LAK predicts that ScSbO4 (C2/c) has a calculated largest energy gap near the Fermi level of 3.504 eV and a calculated energy separation between the highest filled and lowest empty states of 3.504 eV.

rVV10 gives a sheet of ZrTeHI (R3m) (1 layer) (remark: doubtful) an electron affinity χ of 3.04 eV.

GGA-PBEsol gives the point defect Pd_Ti in LiNbO3-type ZnTiO3 (site fraction 1/8) a substitution energy of 8.34 eV.

optPBE-vdW predicts that a SrCuMnTe3(001) slab (P2_1/m, #11) (film thickness 9.0 Å) has a workfunction of 5.13 eV.

r²SCAN predicts that the (11-20) surface of InGa4P5 (R3m) (5.9 Å film) has a calculated band gap Eg of 0.75 eV.

DFT-LDA gives the neutral point defect Vac_In in Ni6In2C (Fm-3m, #225) (periodic cell with 36 atoms) an electronic DOS in a window of about ±0.4 eV centered on the Fermi energy of 0.513 states/eV per atom.

HSE predicts that the neutral point defect Vac_N (site 1 of 2) in Sc2N (R-3m, #166) (24-atom host supercell, N-rich regime) (remark: doubtful: it includes the strain energy of another functional's geometry) has a formation energy E_f of 4.79 eV.

HSE predicts that a 2D sheet of SnTeS4 has an electron affinity χ of 4.96 eV.

HSE gives an Y2GeAs(001) slab (Cmcm, #63) (film thickness 7.9 Å) (remark: doubtful: this k-mesh is coarse for a metal) a workfunction of 3.23 eV.

HSE gives a LiO3(100) slab (Imm2, #44) (film thickness 4.1 Å) (remark: doubtful: it includes the strain energy of another functional's geometry) a surface energy σ of 0.32 J/m2.

HSE predicts that the (100) surface of CoPt3 (I4/mmm) (7.6 Å film) has a workfunction of 5.12 eV.

GGA-PBEsol gives Pt substituting for Au (site 4 of 4) in Ca2Au8Sn (P-1) (1 in 24) an electronic DOS in a window of about ±0.4 eV centered on the Fermi energy of 0.341 states/eV per atom.

r²SCAN gives the neutral point defect In_Al (site 4 of 5) in InAl5P2As4 (P1, #1) (periodic cell with 24 atoms) a calculated largest energy gap near the Fermi level of 1.982 eV and a calculated energy separation between the highest filled and lowest empty states of 1.982 eV.

PET-OMat-S (machine-learned potential) gives the neutral point defect Ga_As in CuPt-ordered GaP0.5As0.5 (28-atom supercell, elemental reference states) a formation energy E_f of 2.04 eV.

vdW-DF-cx gives Cd substituting for Mg (next to 12 Mg) in Mg7Au (Fm-3m) (1 in 56) (remark: doubtful) an electronic DOS in a window of about ±0.4 eV centered on the Fermi energy of 0.481 states/eV per atom.

r²SCAN gives Sr4Ir2NiPtGa8 (Cm) a mean interatomic distance between platinum and its 6 nearest neighbouring atoms of 2.590 Å and a mean interatomic distance between nickel and its 6 nearest neighbouring atoms of 2.472 Å.

HSE12 gives the point defect Pb_Ge (site 1 of 3) in La2Cu3GaGe4 (P-4m2, #115) (site fraction 1/16) an electronic DOS in a window of about ±0.4 eV centered on the Fermi energy of 0.163 states/eV per atom.

PET-MAD-S 1.6 (machine-learned potential) predicts that the neutral point defect Vac_Nb (site 3 of 4) in ordered Ta0.25Nb0.75P (P1, #1) (32-atom supercell, elemental reference states) has a formation energy E_f of 3.26 eV.

DFT-LDA predicts that the neutral point defect Vac_Sb (site 6 of 7) in InAl6Sb7 (R3m, #160) (periodic cell with 42 atoms) (remark: doubtful) has a net magnetic moment of the simulation cell (spin only) of 0.112 μ_B and a maximum local spin moment of 0.008 μ_B.

MACE-MPA-0+D3(BJ) (machine-learned potential) gives NbTeSeI2 (C2/m, #12) a cell volume per atom of 30.2 Å3/atom.

EAM (force field) predicts that MoPtPdNi (P4mm, #99) (remark: doubtful: it relaxed to a cell whose proportions differ from the given one's by over 8%) has a lowest zone-center optical phonon frequency (negative if imaginary) of 88.05 cm-1.

GGA-PBEsol predicts that a Sc5Pt4Ga(110) slab (P4/mmm, #123) (film thickness 4.6 Å) has a workfunction of 3.68 eV.

DFT-LDA predicts that Pb substituting for Sn in Pd7Sn (Fm-3m) (1 in 4) (remark: doubtful: it includes the strain energy of another functional's geometry) has a substitution energy of 1.05 eV.

r2SCAN+SOC gives body-centered cubic Au an electronic DOS in a window of about ±0.4 eV centered on the Fermi energy of 0.280 states/eV per atom.